Calculated properties

Ga<sub>8</sub>C (Fmm2, No. 42); DFT-r2SCAN; computed bandgap energy: 0.00 eV
Li<sub>2</sub>Y<sub>2</sub>Ge<sub>2</sub>Mo<sub>9</sub>O<sub>24</sub> (R3m, No. 160); r2SCAN+rVV10; formation energy: -2.32 eV/atom
Fe<sub>10</sub>V<sub>9</sub>O<sub>30</sub> (P1, No. 1); r2SCAN+U; mean atomic volume: 10.3 A^3/atom
MgMnScO<sub>4</sub> (R3m, No. 160); r2SCAN+U (remark: the magnetic order is undecided); magnetic moment per atom: 0.19 Bohr magnetons per atom
RbTlI4 (Pnna); DFT-HSE06; mean atomic volume: 51.1 A^3/atom
BiRuTaO<sub>7</sub> (P-1, No. 2); r2SCAN+rVV10; mean atomic volume: 13.5 A^3/atom
Y<sub>2</sub>ZnNiSe<sub>5</sub> (Cmc2<sub>1</sub>, No. 36); r2SCAN+rVV10; ρ<sub>calc</sub>: 6.03 g/cm3; E<sub>compound</sub> − E<sub>competing</sub> phases: 97 meV/atom; cohesive energy of the solid: 4.58 eV/atom
ZnGaAlSe<sub>4</sub> (I-4, No. 82); r2SCAN+rVV10; G-modulus: 29 GPa; Young's modulus of elasticity: 72 GPa
Fe<sub>3</sub>Pt (Fm-3m, No. 225); DFT-r2SCAN; largest local moment: 3.15 μ_B; saturation magnetisation μ_0M_s: 2.11 T; magnitude of the spin polarization at the Fermi level: 54 %; energy by which FM order is favored over the best competing order: 192.6 meV per magnetic atom [observed: Fe3Pt (Cu3Au type, Pm-3m): saturation moment per atom 2.24 μB (0 K, ordered state); Fe3Pt (ordered fcc, Pm-3m): ordered moment 2.7 μB (for Fe)]
Fe<sub>2</sub>PdAs<sub>2</sub> (I4/mmm, No. 139); DFT-r2SCAN; mean atomic volume: 15.1 A^3/atom
HfZr3C2 (Cmmm); DFT-r2SCAN; formation energy: -0.71 eV/atom
Cu<sub>5</sub>InO<sub>4</sub> (P-1, No. 2); DFT-r2SCAN; ρ<sub>calc</sub>: 6.41 g/cm3; E<sub>compound</sub> − E<sub>competing</sub> phases: 85 meV/atom; cohesive energy of the solid: 4.09 eV/atom; N(E<sub>F</sub>): 0.13 per eV per atom
CsZnSb (P6<sub>3</sub>/mmc, No. 194); DD-r2SCANH with spin-orbit coupling; DD-r²SCANH E<sub>g</sub>(min. direct) − E<sub>g</sub>(fundamental): 0.15 eV
Sr<sub>3</sub>IrO<sub>5</sub> (C2/c, No. 15); DFT-HSE06; mean atomic volume: 14.6 A^3/atom
Fe2SiO5 (I41/amd); r2SCAN+U; largest altermagnetic band splitting: 0.55 eV; average altermagnetic (AM) splitting of opposite-spin bands: 0.103 eV; energy of the lowest non-altermagnetic order relative to the lowest altermagnetic order: 14.6 meV per magnetic atom
LuSc<sub>3</sub>O<sub>6</sub> (Pcca, No. 54); DFT-r2SCAN; magnetic moment per atom: 0.00 Bohr magnetons per atom
MgZn3S4 (P-4m2); DFT-r2SCAN; mean atomic volume: 20.3 A^3/atom
zincblende LiBr, (211)-oriented surface; DFT-r2SCAN; surface energy γ: 0.30 J/m2
HfMo (Pm-3m), no spin; DFT-r2SCAN; formation energy: 0.06 eV/atom
Mn<sub>6</sub>GaGe (P-6m2, No. 187); DFT-r2SCAN; G-modulus: 63 GPa; Young's modulus of elasticity: 145 GPa
In4Sb3As (P-43m); r2SCAN+rVV10; mean atomic volume: 33.0 A^3/atom
Cu<sub>3</sub>Te<sub>4</sub>Cl<sub>4</sub> (Cmce, No. 64); DFT-HSE06; computed bandgap energy: 1.26 eV
AlZrMoS5 (P1); r2SCAN+rVV10; mean atomic volume: 20.3 A^3/atom
SrTiO2 (R-3m); r2SCAN+U; ρ<sub>calc</sub>: 5.21 g/cm3; E<sub>compound</sub> − E<sub>competing</sub> phases: 235 meV/atom
NaSbF<sub>6</sub> (R-3, No. 148); r2SCAN+rVV10; formation energy: -2.76 eV/atom [observed: NaSbF6 (Fm-3m): formation enthalpy -2060 kJ/mol (298 K)]
Fe<sub>3</sub>BeSi<sub>2</sub> (P-3m1, No. 164); DFT-PBEsol; ρ<sub>calc</sub>: 6.62 g/cm3; E<sub>compound</sub> − E<sub>competing</sub> phases: -5 meV/atom; N(E<sub>F</sub>): 0.90 per eV per atom
MoPt2-type CrNi<sub>2</sub>; DFT-PBEsol; formation energy: -0.05 eV/atom
LiFeCr<sub>4</sub>S<sub>8</sub> (F-43m, No. 216), start: HSE06; spin-polarised G0W0 from HSE06 (with r2SCAN+U's spin-orbit coupling added); QP band gap E<sub>g</sub> (G0W0/HSE06, with SOC): 1.71 eV; conduction band edge spin splitting (HSE06+G0W0 with SOC): 1.24 eV; offset of the lowest unoccupied d level above the conduction band edge from HSE06-based G₀W₀ including spin-orbit coupling: 0.00 eV
La<sub>3</sub>O<sub>4</sub>F (P-1, No. 2); DFT-r2SCAN; magnetic moment per atom: 0.00 Bohr magnetons per atom
Ta2RhZn (P4mm), no spin; DFT-r2SCAN; mean atomic volume: 15.9 A^3/atom
Cr<sub>4</sub>Ti<sub>5</sub>Si<sub>3</sub>O<sub>20</sub> (P1, No. 1); r2SCAN+U; G-modulus: 84 GPa; Young's modulus of elasticity: 214 GPa
Ir<sub>2</sub>O<sub>3</sub>F (P-1, No. 2); DFT-r2SCAN (remark: the magnetic order is undecided); largest local moment: 0.15 μ_B; saturation magnetisation μ_0M_s: 0.05 T; magnitude of the spin polarization at the Fermi level: 11 %; energy by which FM order is favored over the best competing order: 0.0 meV per magnetic atom